First-principles data

## tetragonal In₄YN₅ [I4/mmm, #139], on the lattice of YSc4N5
r2SCAN results
average nearest-neighbor distance: 2.255 Å
mean distance between the indium site and the 6 closest atoms: 2.290 Å

## cubic FeInK₂F₆ [Fm3̄m, #225]
PBE+U results
volume: 18.4 Å³ per atom

## orthorhombic Sn₂F₃I [Cmcm, #63]
PBEsol results
hole eff. mass (directional harmonic avg.): 0.563 mₑ

## Sc2InN3 [I4/mmm]
PBEsol results
volume: 11.6 Å³ per atom

## orthorhombic InAl₃YN₅ [Imm2, #44]
PBE results
formation energy: -0.86 eV atom⁻¹

## PbV2P4O14 [P-1]
PBEsol+U results
net spin moment: 0.19 μB/atom

## Si5C3 [P-43m]
PET-OMat-S (machine-learned potential) results
remark: without LO-TO splitting
maximum zone-center phonon frequency (no LO-TO splitting): 682 cm⁻¹

## tetragonal SnScLa [I4/mmm, #139]
LDA results
mean density of states in a window of roughly ±0.2 eV centred on EF: 1.528 states/eV per atom